Simulation summary

amorphous HfSiO$_{4}$ network, reaction Si-O + H2S → Si-SH + H-O of one molecule with one Si-O bond, attack at Si with 4 O nearest neighbors, breaking a typical 1.65 Å bond to O, which has 1 Si and 2 Hf neighbors and bond angles of 95° and 127° with that bond by r²SCAN+rVV10 (remark: this method missed its lab check on reaction energies; a learned potential made the glass; other bonds change too; the search is unsure in glasses with a metal; the molecule splits at another bond first) => Gibbs free energy of reaction at 25 °C with each gas at 1 bar 2.40 eV, Gibbs free energy of reaction at 400 °C with each gas at 1 bar 3.06 eV, Gibbs free energy of reaction at 900 °C with each gas at 1 bar 3.90 eV